DFT results

At the r2SCAN+rVV10 level, high-pressure delta-V₂O₅ shows a ρ of 4.29 g/cm^3, a decomposition energy (negative if stable) of 25 meV atom⁻¹ and a cohesive energy of the solid of 5.93 eV/atom. In the lab, V2O5 (Pmmn) shows a density of 3.357 g/cm³. In the lab, V2O5 (orthorhombic, Pmmn) shows a cohesive energy of 3802 kJ/mol (atomization energy at 0 K).

At the a photovoltaic cell's simulation (drift-diffusion, with HSE06's gap and AMSET on r2SCAN's bands) level, LiCu5Al6Te12 [C2] shows a monochromatic cell efficiency η at 520 nm of 58.7 %, a FF under 520 nm laser irradiation of 86 %, an Isc per watt of incident laser power at 520 nm of 405 mA/W and a Voc under 520 nm laser irradiation of 1.69 V.

According to DFT-r2SCAN, Bi₂Tc₂O₇ [#122] has a mean atomic volume of 13.1 Å³/atom.

According to DFT-r2SCAN, MnCo₂Ir [#123] has a highest magnetic moment on any atom of 3.58 μB, a magnetization of 1.99 T, a modulus of the electron spin polarization P(EF) of 63 % and an energy advantage of parallel spin alignment over the best alternative arrangement of 91 meV per magnetic atom.

At the r2SCAN+rVV10 level, MnGeS3 [C222] shows a total magnetic moment per atom of 0.00 μB/atom.

At the r2SCAN+U level, Ba₂MnTaO₆ [#139] shows a ρ of 7.53 g/cm^3.

At the DFT-r2SCAN level, Mo₅O₁₄Cl₂ [#8] shows a shear modulus G of 21 GPa and a Young's modulus E of 50 GPa.

At the DFT-r2SCAN level, MgB₄ [#62] shows a total magnetic moment per atom of 0.00 μB/atom.

At the DFT-r2SCAN level, Cu₄TaO₄ [#1] shows a mean atomic volume of 12.2 Å³/atom.

At the r2SCAN+rVV10 level, InSbSe₃ [#11] shows a ρ of 5.95 g/cm^3 and a cohesive energy of the solid of 3.19 eV/atom. When InSbSe3 (α, orthorhombic) is measured, the density is 6.16 g/cm³.

According to DFT-r2SCAN, Mg₂Ti₃ [#63] (remark: the magnetic order is undecided) has a highest magnetic moment on any atom of 0.13 μB, a magnetization of 0.00 T, a modulus of the electron spin polarization P(EF) of 1 % and an energy advantage of parallel spin alignment over the best alternative arrangement of 0.0 meV per magnetic atom.

At the DFT-r2SCAN level, Co₂ZnGe [#187] shows a shear modulus G of 74 GPa and a Young's modulus E of 190 GPa.